Task: estimate the TASK on r2SCAN geometries result for In-site-doped In2O3 (Ia-3) with [Sn]/([Sn] + [In]) = 3.12% (9.5×10²⁰ cm⁻³) (neutral dopant in a periodic supercell, site coordinated by 6 O, undoped r2SCAN lattice parameters, site symmetry -3, without SOC) (remark: the same calculation in HSE06 missed its lab check; another form is close in energy, and other methods may prefer it).
Answer: computed ΔEg on doping (host-like band edges) -0.092 eV

Q: What does LAK on r2SCAN geometries give for Al-doped InGaZnO4 (R3m, 4% of In sites, 4.9×10²⁰ cm⁻³) (layered Ga/Zn ordering, periodically repeated neutral impurities, r2SCAN lattice of the pure host crystal, spin-orbit coupling not included) (remark: the same calculation in HSE06 missed its lab check)?
A: The computed ΔEg on doping (host-like band edges) is 0.002 eV.

Q: What does LAK on r2SCAN geometries give for Si-doped InGaZnO4 (R3m, 6.25% of Ga sites, 7.7×10²⁰ cm⁻³) (layered Ga/Zn ordering, periodically repeated neutral impurities, r2SCAN lattice of the pure host crystal, spin-orbit coupling not included) (remark: the same calculation in HSE06 missed its lab check)?
A: The computed ΔEg on doping (host-like band edges) is 0.003 eV.

Q: What does r²SCAN give for niobium-doped SnO2 (space group P42/mnm) with 6.25% of the tin substituted (1.7×10²¹ dopant atoms/cm³) (neutral dopants on a regular lattice, r2SCAN cell of the dopant-free crystal, SOC off) (remark: the same calculation in HSE06 missed its lab check; dopant states pin the Fermi level, so the carrier count is an estimate)?
A: The computed ΔEg on doping (host-like band edges) is 0.241 eV.

Task: estimate the r²SCAN result for InAs (F-43m) with 6.25% of the In atoms replaced by Si (1.1×10²¹ cm⁻³) (periodically arranged neutral impurities, cell dimensions from r2SCAN+rVV10 for the undoped crystal, no spin-orbit interaction) (remark: the same calculation in HSE06 missed its lab check).
Answer: computed ΔEg on doping (host-like band edges) -0.098 eV

Task: estimate the LAK on r2SCAN geometries result for 4H-SiC (P63mc) doped with aluminum to 3.0×10²¹ cm⁻³ (6.25% of the silicon sites) (ordered neutral h-site dopants, 4 C neighbors, undoped-host lattice (r2SCAN), site sym. 3m, w/o SOC) (remark: the same calculation in HSE06 missed its lab check; another form is close in energy, and other methods may prefer it).
Answer: computed ΔEg on doping (host-like band edges) -0.094 eV